Q: What does r²SCAN+D3(BJ) give for neutral oxygen at an interstitial site (Oᵢ) in YRhPtSi₂ [I4̄m2] (25-atom supercell, referenced to the pure elements)?
A: The formation enthalpy is -2.3 eV.

Task: estimate the GGA-PBEsol result for a neutral barium-site vacancy (V_Ba) in Ba₄GeP [P4/mmm] (24-atom supercell, referenced to the pure elements).
Answer: formation enthalpy 1.2 eV

Q: What does r2SCAN meta-GGA give for a neutral C interstitial in Ca2Ni4ZnP3 [P-4m2] (30-atom cell, from the pure elements)?
A: The formation enthalpy is 2.0 eV.

Task: estimate the r2SCAN meta-GGA result for a neutral palladium-on-platinum antisite defect (Pd_Pt) (site 3 of 5) in Pt₁₂Pd₃Ga [P4/mmm] (32-atom supercell, referenced to the pure elements).
Answer: formation enthalpy 0.0 eV